At the ωB97M-V/SMD//B3LYP-D4 with no outer waters level, the aqueous [Sb(HO₂)₃(OH)₃]⁻ ion (octahedral, singlet, ligand bound by 3 O, protonated at O ×3; ligand, in any protonation state: peroxide) shows a lowest Wiberg bond order from Sb to the ligand's O of 0.51, a highest Wiberg bond order from Sb to the ligand's O of 0.53, a WBI_min(Sb–OH) of 0.54 and a highest Wiberg bond index (WBI) between Sb and a hydroxide ligand of 0.62.